Simulation summary

According to hybrid DFT (HSE06), CdIn2GeN4 in I-42m (carriers: holes) has a smallest principal hole effective mass (HSE06) of 0.52 m_e, a HSE06 hole effective mass along the heaviest direction of 1.14 m_e, a HSE06 hole DOS mass of 1.13 m_e, an assured valence-band density of states effective mass at the HSE06 level of 1.09 m_e, a hole Fermi surface complexity factor (HSE06) of 1.6 and an assured HSE06 complexity factor for holes of 1.6.
At the hybrid DFT (HSE06) level, W3Mo3S20 in Pm (carriers: holes) shows a smallest principal hole effective mass (HSE06) of 0.34 m_e, an assured valence-band density of states effective mass at the HSE06 level of 0.77 m_e, a hole Fermi surface complexity factor (HSE06) of 1.7, an assured HSE06 complexity factor for holes of 1.7 and a min[E_VB1(k) − E_VB2(k)] for the top two valence bands near the VBM (HSE06) of 0.08 eV.
At the hybrid DFT (HSE06) level, ZrNbWO6(AsO4) in P2 (carriers: holes) shows a smallest principal hole effective mass (HSE06) of 0.20 m_e, an assured valence-band density of states effective mass at the HSE06 level of 2.99 m_e, a hole Fermi surface complexity factor (HSE06) of 21.6, an assured HSE06 complexity factor for holes of 11.6 and a min[E_VB1(k) − E_VB2(k)] for the top two valence bands near the VBM (HSE06) of 0.21 eV.
At the hybrid DFT (HSE06) level, BeGaNS in R3m (carriers: holes) shows a smallest principal hole effective mass (HSE06) of 0.72 m_e, an assured valence-band density of states effective mass at the HSE06 level of 1.15 m_e, a hole Fermi surface complexity factor (HSE06) of 1.1, an assured HSE06 complexity factor for holes of 1.1 and a min[E_VB1(k) − E_VB2(k)] for the top two valence bands near the VBM (HSE06) of 0.07 eV.